Simulation summary

Ga-Zn-O in the amorphous phase (Ga:Zn at. ratio 1:1), O atom (bonded to 1 Ga and 3 Zn; 3.13 Å from the defect) at interstitial H (charge +1; as a hydroxyl; nearest metals Ga at 2.4 Å, Ga at 2.5 Å, Ga at 2.5 Å, Zn at 2.6 Å and Zn at 2.7 Å) / HSE06 on r2SCAN geometries (remark: such values missed their lab check; a learned potential made the glass) / quadrupole coupling C_Q of ¹⁷O: -2.63 MHz
an isolated pair of neutral Ru and Rh atoms, lowest electronic state found, relative to the separate atoms / scalar-relativistic Hartree-Fock (remark: not checked against measurements) / interaction energy (1.3 Å apart): 44.03 eV / interaction energy (1.4 Å apart): 27.80 eV / interaction energy (1.5 Å apart): 18.36 eV / interaction energy (1.6 Å apart): 12.71 eV / interaction energy (1.8 Å apart): 6.094 eV / interaction energy (2 Å apart): 2.823 eV
gas-phase dissociative ionization e⁻ + SiMe2(OEt)2 → SiMe(OEt)2⁺ + CH3 + 2 e⁻ / ωB97M-V//ωB97X-D3(BJ) (remark: not checked against measurements) / thermochemical threshold energy at 0 K: 9.77 eV
platinum silicide in #62, Si vacancy / PBEsol + defect scattering theory (remark: not checked against measurements; the crystal distorts easily, so it may depend on the cell) / residual resistivity in the dilute limit (averaged over directions): 16.5 μΩ cm per at.% / residual resistivity in the dilute limit (along a): 15.8 μΩ cm per at.% / residual resistivity in the dilute limit (along b): 15.1 μΩ cm per at.% / residual resistivity in the dilute limit (along c): 18.7 μΩ cm per at.%
amorphous Al2O3 surface with an OH density of 7.2 nm⁻², dicarbonyl(methylcyclopentadienyl)(nitrosyl)molybdenum adsorbed on a full inhibitor layer of acetylacetone (enol) (bound by Hacac + OH* → C5H7O2* + H2O; 3.6 per nm²), 1.11 nm² cell / r2SCAN+rVV10 (remark: not checked against measurements; one patch of a glass that a learned potential made; the slab has a lower form) / molecular adsorption energy (negative if bound): -0.64 eV
the aqueous reaction Cl2 + SiF2(SiH3)2 → SiF2Cl(SiH3) + SiH3Cl, undissociated molecules at 1 mol/L in pure water, no explicit solvent / PBE0-D3(BJ)/SMD//B3LYP-D4 (remark: checked against only a few measurements) / Gibbs energy of reaction at 25 °C: -370.2 kJ/mol
gas-phase reaction RuH2(PF3)4 + NH3 → RuH(NH2)(PF3)4 + H2 / ωB97M-V//PBE0-D3(BJ) (remark: not checked against measurements; a species has a lower, rearranged form) / reaction enthalpy at 298 K: 195.2 kJ/mol / Gibbs energy of reaction at 298 K and 1 bar: 205 kJ/mol / Gibbs energy of reaction at 500 K and 1 bar: 212 kJ/mol / Gibbs energy of reaction at 700 K and 1 bar: 217 kJ/mol
Si3N4(0001) (β phase, NH2: 6.0 nm⁻², NH: 6.0 nm⁻²), F atom (in F5Mo; bonded to Mo; F-Mo 1.91 Å) of the adsorbed product of the step N-H* + MoF6 → N-MoF5* + HF, coverage 0.67 per nm² / r2SCAN on r2SCAN+rVV10 geometries (remark: the product may have lower forms) / Bader charge of F (ground state): -0.64 e